cubic Hf3N4 (space group I-43d), neutral H interstitial, 28-atom cell, N-rich by SevenNet-l3i5 (machine-learned potential) => formation energy 1.3 eV
ordered Ca2CdAs0.5P0.5Sb (space group Cm, no. 8) by PET-OMAD-S (machine-learned potential) => volume 26 Å³ per atom
ZrNi3Zn2 (space group P-3m1, no. 164) by PBEsol (remark: without LO-TO splitting) => highest zone-center phonon 259 cm⁻¹
ordered PuSb0.75P0.25 (space group Pm-3m, no. 221) by PBEsol => Poisson's ratio (Hill average) 0.270, longitudinal speed of sound in a polycrystal 3.371 km/s, transverse speed of sound in a polycrystal 1.894 km/s, elastic Debye temperature 207.9 K
LiTlZnSe2 (space group C2/m, no. 12), (010) face, 8.3 Å film by HSE12+SOC => calculated smallest direct gap 2.804 eV
CrIr2Rh (space group I-4m2, no. 119), point defect V_Rh^{0}, 32-atom cell by PBEsol+DMFT => largest lasting moment of a d shell in the paramagnet 1.583 μB, largest instantaneous moment of a d shell 2.569 μB
TiV2C2, (11-20)-cut slab, about 7 Å thick (on the ordered crystal's own axes), with Cr for the outermost Ti by r2SCAN => calculated band gap 0.0 eV
Rb2VF2Cl4 (space group C2/m, no. 12), (110) face, 16.8 Å film by HSE06 => surface energy 0.1 J/m²
Mg3Y3Au2Ag (space group P-62m, no. 189) by HSEsol+SOC => volume 22 Å³ per atom
CaPtAl (space group Pnma, no. 62), (100) face, 14.2 Å film by PBEsol => work function 4.1 eV
Nb4B2SnAs (space group P-6m2, no. 187), vanadium substitutional on niobium (site 1 of 2), 1 in 16 by HSE06 => density of states within about 0.4 eV of the Fermi level 0.283 states/eV per atom
IrZn8 (space group I4/mmm) by PBEsol => bulk modulus 120 GPa
TiMo2S5Se (space group Cm, no. 8), atomically thin sheet, 1 layer by r2SCAN+D3(BJ) (remark: doubtful) => electron affinity 5.9 eV
Fe2Ir (space group C2/m) by r2SCAN => lattice constant a 9.362 Å, lattice constant b 2.888 Å, lattice constant c 6.034 Å, density 13.07 g/cm³, mean distance to the nearest neighbour 2.520 Å, β of the conventional cell 108.8 °
Cr4Fe (space group C2/m, no. 12) by r2SCAN => magnetic moment 0.5 μB per atom
ordered Mg0.4Cd0.6S0.2Te0.8 (space group Cm, no. 8), point defect Cu_Cd (site 1 of 3), 1 in 9 by DD-PBE0 (remark: doubtful) => net spin moment of the cell 1 μB